Computed values

When wurtzite GaN with Mg on 16.7% of the cation sites and Ta on 8.33% of the cation sites (stress-free, one quasi-random Ga36Mg8Ta4N48 cell, lowest unconstrained path found for polarization reversal in 48 formula units) is calculated with HSE06 on r2SCAN+rVV10 geometries, the computed energy gap (at the transition state) is 2.85 eV.

When perovskite BaTiO3 with 1 Zn for Ti and 1 O vacancy in 8 formula units (lowest arrangement found, stress-free, space group Cm) is calculated with HSE06 on r2SCAN+rVV10 geometries (remark: not checked against measurements), the computed energy gap is 3.40 eV.